* Mo interstitial in a-CaMgSi2O6, defect charge +3, ensemble average over cells: r2SCAN+rVV10 on r2SCAN geometries (remark: not checked against measurements; a learned potential made the glass; a lower path may be missing) barrier for 10 Å migration out of its deepest site 4.26 eV
* vacant O site near the interface between SiO2 and relaxed Si0.25Ge0.75(001), site in the amorphous SiO2 film, 3.1 Å off interface 1, CN = 2 (Si): TASK (remark: one site in one model; one charge is only metastable; not converged with the cell's size; the same calculation in HSE06 missed its lab check) Fermi level position above the Si0.25Ge0.75 VBM where the stable charge state changes between +2 and +1 -1.05 eV, Fermi level position above the Si0.25Ge0.75 VBM where the stable charge state changes between +2 and 0 -1.94 eV, Fermi level position above the Si0.25Ge0.75 VBM where the stable charge state changes between +1 and 0 -2.83 eV